First-principles data

## Na4BaP2 (space group R-3m, no. 166)
r2SCAN+rVV10 with independent particles and HSE06's gap results
ion-clamped dielectric constant within the independent-particle approximation (IPA): 7.06
difference in optical absorption threshold between polarizations: 0.05 eV
α at λ = 589 nm: 5.47 per μm

## Ca2Hg3Zn2F10 (space group P-1)
r2SCAN with independent particles and HSE06's gap results
ion-clamped dielectric constant within the independent-particle approximation (IPA): 3.54
difference in optical absorption threshold between polarizations: 1.30 eV
photovoltaic efficiency limit for an absorber thickness of 500 nm: 1.8 %
α at λ = 589 nm: 0.00 per μm

## orthorhombic SnF2
an independent-particle absorption spectrum (r2SCAN+rVV10, shifted to HSE06's gap) results
ion-clamped dielectric constant within the independent-particle approximation (IPA): 3.46
difference in optical absorption threshold between polarizations: 0.02 eV
theoretical absorption onset relative to the band gap: 0.64 eV

## β-K2Te2
r2SCAN+rVV10 with independent particles and HSE06's gap results
ion-clamped dielectric constant within the independent-particle approximation (IPA): 4.79
difference in optical absorption threshold between polarizations: 0.40 eV
photovoltaic efficiency limit for an absorber thickness of 30 nm: 8.5 %
α at λ = 589 nm: 3.46 per μm

## K4NbSe4F (space group P-43m)
r2SCAN with independent particles and HSE06's gap results
ion-clamped dielectric constant within the independent-particle approximation (IPA): 4.03
Abbe number: 7.0
difference in optical absorption threshold between polarizations: 0.00 eV
photovoltaic efficiency limit for an absorber thickness of 500 nm: 2.6 %
α at λ = 589 nm: 0.00 per μm

## Na2Ba2UO2S4 (space group P-1)
an independent-particle absorption spectrum (r2SCAN, shifted to HSE06's gap) results
ion-clamped dielectric constant within the independent-particle approximation (IPA): 4.57
difference in optical absorption threshold between polarizations: 0.22 eV
theoretical absorption onset relative to the band gap: 0.24 eV

## NaSn2Br5 (space group P21/m, no. 11)
r2SCAN+rVV10 with independent particles and HSE06's gap results
ion-clamped dielectric constant within the independent-particle approximation (IPA): 4.56
Abbe number: 13.2
difference in optical absorption threshold between polarizations: 0.63 eV
photovoltaic efficiency limit for an absorber thickness of 500 nm: 2.6 %
α at λ = 589 nm: 0.00 per μm

## KGeSiH (space group P3m1, no. 156)
r2SCAN with independent particles and r2SCAN's gap results
ion-clamped dielectric constant within the independent-particle approximation (IPA): 8.44
difference in optical absorption threshold between polarizations: 0.86 eV

## SrSbBr2F5 (space group P-1, no. 2)
r2SCAN+rVV10 with independent particles and HSE06's gap results
ion-clamped dielectric constant within the independent-particle approximation (IPA): 3.76
difference in optical absorption threshold between polarizations: 0.30 eV
photovoltaic efficiency limit for an absorber thickness of 500 nm: 10.8 %
α at λ = 589 nm: 0.00 per μm

## LuAgSe2 (space group P-421m, no. 113), gap: HSE06, wavelength: 589, thickness: 500
r2SCAN with independent particles and HSE06's gap results
ion-clamped dielectric constant within the independent-particle approximation (IPA): 7.66

## Sr4Al6O11Te (space group Cm, no. 8)
r2SCAN with independent particles and HSE06's gap results
ion-clamped dielectric constant within the independent-particle approximation (IPA): 3.16
Abbe number: 17.9
difference in optical absorption threshold between polarizations: 0.00 eV
α at λ = 589 nm: 0.00 per μm

## CsCuO2 (space group Cmcm, no. 63)
an independent-particle absorption spectrum (r2SCAN, shifted to HSE06's gap) results
ion-clamped dielectric constant within the independent-particle approximation (IPA): 3.46
IPA birefringence Δn(0) in the static limit: 0.486
index of refraction n(λ → ∞) at the independent-particle level: 1.86
Abbe number: 14.3
difference in optical absorption threshold between polarizations: 0.18 eV
theoretical absorption onset relative to the band gap: 0.41 eV